Simulation summary

clean (111) facet of Rh, reaction MoO2Cl2 → MoOCl2* + O* at a full inhibitor layer of aniline (bound by aniline → C6H6N* + ½ H2; 3.0 per nm²), 0.99 nm² surface unit cell
functional: r²SCAN+rVV10
remark: an unconfirmed saddle; r2SCAN+rVV10's magnetism here may be an artefact
r‡(Mo–O) for the reacting atoms: 1.99 Å
r‡(O–Rh) for the reacting atoms: 2.29 Å

clean TiN(100), reaction [C3H7O]* + MoO2Cl2 → Cl* + [C3H7O]MoO2Cl at a full inhibitor layer of isopropanol (bound by iPrOH → C3H7O* + ½ H2; 5.0 per nm²), less one molecule per cell,, 1.78 nm² surface unit cell
functional: r²SCAN+rVV10
r‡(Mo–O) for the reacting atoms: 2.49 Å
r‡(Cl–Ti) for the reacting atoms: 2.56 Å
r‡(Mo–Cl) for the reacting atoms: 2.42 Å

model of the native oxide film on cobalt, wurtzite CoO(0001) with bridging OH at a surface density of 5.7 nm⁻², reaction MoO2Cl2 → MoO2Cl* + Cl* at a full inhibitor layer of 3-hexyne (bound by hexyne + H* → C6H11*; 2.8 per nm²), less one molecule per cell,, 1.40 nm² surface unit cell
functional: r²SCAN+rVV10
remark: a surface atom is drawn up, over an unknown barrier; the reference layer relaxed to a lower form
r‡(Mo–O) for the reacting atoms: 2.10 Å
r‡(Cl–Co) for the reacting atoms: 3.03 Å
r‡(Mo–Cl) for the reacting atoms: 2.57 Å
r‡(O–Co) for the reacting atoms: 2.26 Å